| Formula | Space group | System | Functional | Remark | Result |
|---|---|---|---|---|---|
| Ga + As system (two neutral atoms in free space) | - | lowest-lying state found, central collision (b = 0), energy in the centre-of-mass frame | scalar-relativistic LDA | not checked against measurements | minimum approach distance at an energy of 1000 eV 0.580 Å; minimum approach distance at an energy of 3000 eV 0.4042 Å |
| monoclinic ZrO₂, space group P21/c, doped with strontium (3.12% of cation sites) and containing 1.56% compensating oxygen vacancies | - | lattice-matched to the polar phase's (001) plane under +3% biaxial strain, own minimum-energy orientation, cation disorder from a single Zr₃₁SrO₆₃ SQS | r2SCAN+rVV10 | not checked against measurements | minimum pseudocubic lattice parameter 5.128 Å; middle pseudocubic lattice parameter 5.218 Å; max(a_pc, b_pc, c_pc) 5.440 Å |
| alpha-Al2O3 | R-3c | Ge on Al's site, in its lowest form at each charge | DFT (r2SCAN) | not checked against measurements | V_rel (q = +1, E_F = VBM) 1.8 Å³; defect relaxation volume in charge state +1 at E_F = E_CBM 9.8 Å³; strain derivative of the defect formation energy, dE_f/dε, for biaxial tension in the (001) plane, q = +1, E_F at the VBM 35 meV/%; first derivative of the defect formation energy with respect to tensile strain, [100] uniaxial stress, q = +1, Fermi level pinned at the top of the valence band 12 meV/% |
| anatase TiO₂(001) hydroxylated to 4.7 terminal OH groups/nm² | - | surface O atom (bonded to H and Ti; accepting an H bond from O, donating an H bond to O; 0.1 Å below the surface's top heavy atom; O-Ti 1.84 Å; one of 3 alike) | PBEsol ΔSCF on r2SCAN+rVV10 geometries | the real surface's full reconstruction is left out | O 1s binding energy (referenced to the vacuum level, calibrated to one measured line) 536.95 eV; O 1s core-level shift with respect to the substrate line 1.27 eV |
| low-density amorphous InGaZnO₄ (5.53 g/cm³) | - | O atom (bonded to 1 In, 1 Ga and 1 Zn; 3.35 Å from the defect) at an O vacancy holding one H (charge +1; as H on metal; the missing O was bonded to 2 In, 1 Ga and 1 Zn; nearest metals Ga at 1.8 Å, In at 2.2 Å, In at 2.6 Å, Zn at 3.6 Å and Zn at 3.7 Å) | LAK on r2SCAN geometries | such values missed their lab check; a learned potential made the glass; includes a lasting rearrangement of the glass | nuclear quadrupole coupling constant C_Q of ¹⁷O -4.49 MHz |
| amorphous In-Ga-Zn oxide (In:Ga:Zn = 5:1:3) | - | O atom (neighbours Zn at 2.06 Å (which has 5 O), In at 2.09 Å (5 O), In at 2.12 Å (6 O), In at 2.46 Å (5 O)), defect-free, quenched sample 3, 1 eV broadening, energy scale calibrated to ZnO's measured peak | r2SCAN with a full core hole | such values missed their lab check; a learned potential made the glass | O K-edge absorption threshold (taken at a cross-section of 0.25 Mb) 531.40 eV; center of mass of the O K-edge XAS spectrum between 528 and 548 eV 538.18 eV; oxygen K-edge absorption peak energy (1st of 2 peaks) 533.2 eV; O K-edge XAS peak position (peak 2 of 2) 537.9 eV |
| low quartz (SiO₂) | - | complex of hydrogen in an interstitial position and hafnium replacing silicon, net spin moment: 1 μB for charge 0, 0 μB for charge -1, metastable defect configuration for charge 0 | hybrid DFT (HSE06) | one charge is never the lowest (negative U) | acceptor ionization energy (0/-1) 3.95 eV; (0/-1) level's depth below the conduction band minimum 3.87 eV |
| the reaction cyclo[CH(SiCl2)CHCHCHCH]* → (Cp)* + SiCl2* on Si-terminated NbSi2(10-12) | - | - | r2SCAN+rVV10//rev-vdW-DF2 | not checked against measurements | ΔE of reaction with adsorbates at infinite separation 0.25 eV |
| gas-phase dissociative electron attachment e⁻ + ZnCpCl → ZnCl⁻ + Cp | - | - | B2GP-PLYP-D3(BJ)//ωB97X-D3(BJ) | not checked against measurements | 0 K thermochemical limit for the reaction 0.82 eV |
| B1-phase AlN with B occupying 2.08% of cation sites | - | cell and ions relaxed to zero stress, single Al₄₇BN₄₈ SQS cell | r2SCAN+rVV10 | - | mean Bader charge on Al atoms 2.54 e; mean Bader charge on B atoms 2.25 e; mean Bader charge on N atoms -2.54 e |
| B2 adsorbed on Al/Co-terminated CoAl(110) | - | - | optB88-vdW//rev-vdW-DF2 | the same calculation in rev-vdW-DF2 missed its lab check; the surface itself rearranges | formation energy referenced to gas-phase BH₃ and H₂ -0.82 eV |
| isolated slab with 8 metal-atom layers built from bulk P42/nmc HfO₂ in the (100) orientation | - | top and bottom surfaces each with 1 HCl added per 37 Å², Miller indices of the 3.6 × 3.6 × 5.2 Å cell | PBEsol on r2SCAN+rVV10 geometries | not checked against measurements; sensitive to the arrangement of H | magnitude of the vacuum-level step across the film 0.00 eV |
| gaseous SnCl⁻ | - | triplet, anion of: tin monochloride | r2SCAN-D4//ωB97X-D3(BJ) | the singlet is spin-contaminated, so the true gap is probably about twice this | E(singlet) − E(triplet) 0.20 eV |
| clean (110) surface of tungsten | - | tetrakis(ethylmethylamido)hafnium adsorbed on a full inhibitor layer of acetic acid (bound by AcOH → C2H3O2* + ½ H2; 7.4 per nm²), 1.48 nm² of surface per supercell | optB88-vdW//r2SCAN+rVV10 | not checked against measurements | adsorption energy for molecular (undissociated) adsorption, negative if favourable -0.89 eV |
| adsorbed Cu monomer on ML 1T-HfS₂ | - | - | transition-state theory on r2SCAN+rVV10 | this method missed its lab check on barriers; may depend on the cell and k-mesh | jump rate per path along the easiest diffusion direction at 25 °C 5100 s⁻¹; jump rate per path along the easiest diffusion direction at 100 °C 300000 s⁻¹; jump rate per path along the easiest diffusion direction at 250 °C 3.1e+07 s⁻¹; jump rate per path along the easiest diffusion direction at 400 °C 4.1e+08 s⁻¹ |
| the gas-phase reaction SiH3OCH3 → SiHOCH3 + H2 | - | - | CCSD(T)//PBE0-D3(BJ) | the same calculation in ωB97M-V missed its lab check on main-group barriers | ΔH‡(298 K), single step 267.1 kJ/mol |
| Mg-doped polar orthorhombic ZrO₂ (Pca2₁) with Mg on 3.12% of cation sites and charge-compensating vacancies on 1.56% of O sites | - | (111) epitaxial film, biaxial strain of +3%, alloy modelled by one Zr₃₁MgO₆₃ SQS, spatially uniform switching by oxygen transit through the metal planes, via Pbcm | DFT-PBEsol | the same calculation in r2SCAN+rVV10 missed its lab check; the polar phase is strongly distorted; real films switch at far lower fields | intrinsic coercive field from the maximum slope of the switching path, forward 15.0 MV/cm; intrinsic E_c from the steepest slope of the path (backward) 16.5 MV/cm |
| N dangling bond (backed by two Si) near the interface of nitrided SiO2 on Si0.75Ge0.25(110) strained to Si | - | 0.3 Å into the amorphous SiO2 from interface 2, total charge 0, reaction: N• + H2 → N-H + H | r2SCAN + harmonic transition-state theory | one path at one site in one model; the released atom ends up bonded, not free; the reactants have a lower arrangement; only H's modes are counted; no tunnelling; not checked against measurements | forward H/D kinetic isotope effect at 125 °C 3.9; forward H/D kinetic isotope effect at 400 °C 2.7 |
| Σ83 (119)[1-10] symmetric tilt grain boundary in diamond-cubic Si | - | - | DFT-PBEsol | from thin grains and few k-points, so it can be tenths of an eV off; a lower structure may exist; may depend on the cell's size | calculated gap energy E_g 0.79 eV |
| gaseous AuCl(C2H4) | - | name: chloro(ethylene)gold | binary-encounter-Bethe (BEB) theory on Hartree-Fock orbitals with an ωB97M-V threshold | not checked against measurements; Hartree-Fock's electronic state may differ from DFT's | total electron impact ionisation cross-section at 70 eV 14.0 Å²; total electron impact ionisation cross-section at 100 eV 13.7 Å²; total electron impact ionisation cross-section at 200 eV 11.0 Å²; total electron impact ionisation cross-section at 500 eV 6.51 Å²; total electron impact ionisation cross-section at 1000 eV 3.97 Å² |
| gas-phase reaction TaCp(CO)4 → Ta(CO)4 + Cp | - | - | optB88-vdW//PBE0-D3(BJ) | not checked against measurements | ΔH_r(T = 298 K) 474.2 kJ/mol |
| adsorbed Si(CH₃)₃(OC(CH₃)(CHC(CH₃)(O))) on ruthenium (0001) | - | - | RPBE//rev-vdW-DF2 | the same calculation in rev-vdW-DF2 missed its lab check | adsorption energy, with more negative values meaning stronger binding 0.18 eV; E_form using CH₄, H₂O, SiH₄ and H₂ gases as references 7.26 eV |
| NH₂/NH-terminated a-Si₃N₄ (4.3 NH₂ nm⁻², 4.3 NH nm⁻²) | - | etch step (*N)3Si(NH2) + HF(g) + H2O(g) → (*N)3SiF + H2O(g) + NH3(g) (HF replacing NH2, with H2O as the proton's relay), initial coordination shell of the reacting Si: 4 N at 1.73, 1.73, 1.79 and 1.79 Å, scissile bond 1.73 Å, supercell area 1.16 nm² | HSE06-D3(BJ)//r2SCAN+rVV10 | one patch of a glass that a learned potential made; one site of one small amorphous model; the surface is metastable, as it has a lower form | calculated pre-reaction bandgap of the thin slab with surface states 4.34 eV; highest occupied orbital energy of the initial slab on the absolute vacuum scale -5.17 eV; pre-reaction lowest unoccupied energy level of the slab with respect to vacuum -0.83 eV |
| the first transition state in the aqueous cleavage of the Si-C bond of SiF3-CH3 (a cluster model of a low-k organosilicate) by F⁻ | - | 3 further explicit waters, etchant at 1 mol/L, associative path; at this point: Si-F forms and Si-O forms | ωB97M-V/SMD//B3LYP-D4 | - | WBI(Si–C_leaving) 0.79; IAO partial charge of the central Si 1.94 e; intrinsic atomic orbital (IAO) charge of the departing carbon -0.94 e |
| gas-phase dissociative ionization e⁻ + TeH(iPr) → Te(iPr) + H⁺ + 2 e⁻ | - | - | B2GP-PLYP-D3(BJ)//ωB97X-D3(BJ) | not checked against measurements; a structure keeps a stray imaginary mode | 0 K thermochemical limit for the reaction 16.20 eV |
| PbZrO₃ | Pbam | barium replacing lead, 4h lattice site, first shell of 8 O atoms, mean neighbour separation 2.73 Å | DFT (r2SCAN) | - | d_NN(Ba–O) at q = 0 2.64 Å; displacement of Ba from the lattice site in charge state 0 0.26 Å |
| 3C-SiC (F-43m) containing 1.8×10²¹ cm⁻³ of substitutional P_C (3.7% of the C sublattice) | - | regularly spaced neutral dopants, constrained to the pristine r2SCAN cell, no SO coupling | DFT (r2SCAN) | the same calculation in HSE06 missed its lab check | calculated carrier-induced bandgap shift at matched electron density (undoped host, uniform neutralising background) -0.016 eV; optical effective mass of the undoped host with the same number of electrons added in a jellium background 0.380 mₑ; unscreened plasma frequency of the undoped host with the same number of electrons in a jellium background 2.55 eV |
| P + Ni system (two neutral atoms in free space) | - | lowest electronic state found, relative to the separated-atom limit | scalar-relativistic r2SCAN | not checked against measurements | energy relative to the separated atoms at R = 1.1 Å 30.96 eV; energy relative to the separated atoms at R = 1.2 Å 18.44 eV; energy relative to the separated atoms at R = 1.3 Å 10.49 eV; energy relative to the separated atoms at R = 1.4 Å 5.325 eV; energy relative to the separated atoms at R = 1.5 Å 1.862 eV; energy relative to the separated atoms at R = 1.6 Å -0.290 eV |
| H₂O/Ge(111):H, with each top-layer Ge bonded to a single H | - | undissociated, 0.80 molecules/nm² | RPBE-D3//r2SCAN+rVV10 | not checked against measurements | E_ad (negative values indicate attraction to the surface) -0.10 eV |
| surface reaction Al(N(CH₃)₂)Cl(ads) → AlCl(ads) + N(CH₃)₂(ads) on Al-terminated γ-TiAl(110) | - | - | harmonic transition-state theory on optB88-vdW//rev-vdW-DF2 | the same calculation in rev-vdW-DF2 missed its lab check on barriers | base-10 logarithm of the forward reaction rate constant in s⁻¹ at 200 °C 4.0; base-10 logarithm of the forward reaction rate constant in s⁻¹ at 300 °C 5.6; base-10 logarithm of the forward reaction rate constant in s⁻¹ at 400 °C 6.8; log10 of the reverse rate constant in s⁻¹ at 300 °C, per site at unit coverages 9.0 |
| orthorhombic Hf0.5Zr0.5O2(100) on amorphous SiO2 | - | O atom (bonded to 2 Hf at 2.09 to 2.10 Å and 1 Zr at 2.21 Å; 2.5 Å from the defect's centre; 5.5 Å into the orthorhombic Hf0.5Zr0.5O2 from the interface) at an O vacancy (charge +2; 3.0 Å into the orthorhombic Hf0.5Zr0.5O2 from the interface) in a stack | HSE06 ΔSCF | atoms' shifts narrowly missed their lab check; one small model of the interface; the alloy is an ordered stand-in | core-level O 1s binding-energy shift (relative to the mean line inside the orthorhombic Hf0.5Zr0.5O2 without the defect) 0.53 eV |
| polar orthorhombic (Pca21) ZrO2 with Pb on 6.25% of the cation sites and compensating vacancies on 3.12% of the O sites | - | stress-free, one quasi-random Zr30Pb2O62 cell | hybrid DFT (HSE06) | not checked against measurements | direction-averaged optical permittivity 4.77 |